- Cd16K3 [P4/nnc]: r²SCAN E_form -0.12 eV per atom
- AuCu3-type Ir3U: r²SCAN E_form -0.67 eV per atom
- La6RhTe2 [P-62m]: r²SCAN+rVV10 E_form -1.01 eV per atom
- Ba2Hg3Sn [Cm]: r²SCAN E_form -0.65 eV per atom
- CHf3In [Cmcm]: r²SCAN E_form -0.64 eV per atom
- CoIrNi2Sc4 [R-3m]: r²SCAN E_form -0.60 eV per atom
- RaPb2AtF5 [P4/nmm]: r²SCAN E_form -2.78 eV per atom
- Cr2F9KPb [Pnma]: r²SCAN+U E_form -2.99 eV per atom
- Ge4Ni4Zr3 [Immm]: r²SCAN E_form -0.76 eV per atom
- Y8Ge3SeS4 [R-3m]: r²SCAN E_form -1.85 eV per atom
- AsPt5Si [P4/mmm]: r²SCAN E_form -0.31 eV per atom
- CuInTiZr [P4mm]: r²SCAN E_form -0.20 eV per atom